DFT results

Within PBEsol, Mn$_2$CoNiP$_2$ in R3m, No. 160 (at 6 GPa) is found to have an a of 3.725 Å, a unit cell dimension c of 18.34 Å, a crystal density of 6.545 g/cm^3, an average distance from each atom to its closest neighbor of 2.272 Å and a mean distance between the phosphorus site and the 4 closest atoms of 2.285 Å.
KCu$_3$VS$_4$ in P$\bar{4}$3m, No. 215 was studied in HSEsol, where its largest on-site spin moment equals 1.139 μ_B.
Within TPSS, wurtzite AlAs is found to have a calculated lowest direct bandgap of 1.948 eV. Experiment gives AlAs (F-43m) a smallest direct gap of 3.13 eV.
zinc-blende CdTe in F-43m was studied in WC, where its calculated band-gap energy equals 0.48 eV. Measurements on it find a band gap of 1.45 eV (bulk).
Within PBEsol, FeNbO2Se2 in Cmmm (remark: not the ground state) is found to have an atomic volume of 15.6 Å3/atom.
PbTiO$_3$ in Pm$\bar{3}$m, No. 221 (at the lattice parameters of PbZrO$_3$) was studied in PBEsol0, where its calculated band-gap energy equals 3.52 eV.
Within TPSS, ordered Ba$_{0.5}$Ca$_{0.5}$TiO$_3$ in Amm2, No. 38 (remark: doubtful) is found to have an average electron effective mass of 0.76 m_0.
ordered Hf$_{0.5}$Zr$_{0.25}$Ti$_{0.25}$S$_2$ in P2/m, No. 10 (uniaxial strain ε = +1.5% along [010]) was studied in GW (G0W0 from PBE), where its calculated lowest direct bandgap equals 1.431 eV.